The point defect W_Sc in NiAs-type ScTe (doped with 12.5% tungsten) was studied in SOGGA11, where its density of states within about 0.4 eV of the Fermi energy equals 0.716 states/eV per atom.
A neutral In vacancy in BaInGe (P3m1) (27-atom cell) was studied in r2SCAN meta-GGA, where its density of states within about 0.4 eV of the Fermi energy equals 0.370 states/eV per atom.
The point defect Ag_Zn (next to 4 Al, 4 Ta and 4 Zn) in Ta2Zn3Al3 (Pmmm) (1 in every 12 substituted) was studied in TM, where its density of states within about 0.4 eV of the Fermi energy equals 0.310 states/eV per atom.
CrPd4Au4 (I4/mmm) was studied in GGA-PBEsol (remark: not the ground state), where its density of states within about 0.4 eV of the Fermi energy equals 0.810 states/eV per atom, its spin polarization ratio near the Fermi energy equals 42.97 % and its highest spin moment of any atom equals 3.156 μ_B.
The point defect Sc_Ti (next to 12 Nb and 2 Ti) in Ti3Nb13 (Amm2) (1 in every 6 substituted) was studied in HSE06 hybrid DFT, where its density of states within about 0.4 eV of the Fermi energy equals 1.153 states/eV per atom.
CsRbCd2Sb2 (P4mm) was studied in vdW-DF2, where its density of states within about 0.4 eV of the Fermi energy equals 0.138 states/eV per atom.
Within DFT-LDA, Ag2La4HgSn (Pmmm) is found to have a density of states within about 0.4 eV of the Fermi energy of 0.893 states/eV per atom and a maximum zone-centre vibrational frequency of the computational cell of 145.8 cm^-1.
The point defect Al_Ga^{0} (next to 1 Al and 1 Ga) in La3Ga3Al (P-1) (28-atom supercell) was studied in r2SCAN meta-GGA, where its density of states within about 0.4 eV of the Fermi energy equals 0.650 states/eV per atom.
Within vdW-DF-C09, Zr2PdGe2 (C2/m) is found to have a density of states within about 0.4 eV of the Fermi energy of 0.490 states/eV per atom.
Within GGA-PBEsol, the point defect v_Rh^{0} (site 4 of 5) in VFeRh14 (P4/mmm) (32-atom supercell) is found to have a density of states within about 0.4 eV of the Fermi energy of 1.240 states/eV per atom, a spin polarization ratio near the Fermi energy of 2.81 %, a net magnetic moment of the simulation cell (spin only) of 5.9 μ_B and a highest spin moment of any atom of 2.837 μ_B.
The point defect V_Nb^{0} (next to 3 Al, 3 Co, 9 Fe and 1 Nb) in Nb3Fe7CoAl (P3m1) (36-atom supercell) was studied in HSE06 hybrid DFT (remark: not the ground state), where its density of states within about 0.4 eV of the Fermi energy equals 0.511 states/eV per atom, its spin polarization ratio near the Fermi energy equals 13.27 %, its net magnetic moment of the simulation cell (spin only) equals 56.77 μ_B and its highest spin moment of any atom equals 3.058 μ_B.
A neutral Ga vacancy in Zn2Ga2Al3 (P-1) (28-atom cell) was studied in r2SCAN meta-GGA, where its density of states within about 0.4 eV of the Fermi energy equals 0.350 states/eV per atom.
The point defect Cd_Al (12-fold site) in YCoAl5 (P4/mmm) (1 in every 20 substituted) was studied in r2SCAN meta-GGA (remark: doubtful: the k-mesh, or the interpolation on it, may be too coarse), where its density of states within about 0.4 eV of the Fermi energy equals 0.275 states/eV per atom.
The point defect Nb_Sc (12-fold site) in Sc6Sn2Si (P31m) (1 in every 18 substituted) was studied in GGA-PBEsol, where its density of states within about 0.4 eV of the Fermi energy equals 1.277 states/eV per atom.
V substituting for Nb (site 2 of 2) in TaNb2N3 (Imm2) (1 in 8) was studied in GGA-PBEsol, where its density of states within about 0.4 eV of the Fermi energy equals 0.145 states/eV per atom.
Nb substituting for Zr in ZrIr2 (I41/amd) (1 in 8) was studied in r²SCAN+SOC, where its density of states within about 0.4 eV of the Fermi energy equals 0.563 states/eV per atom.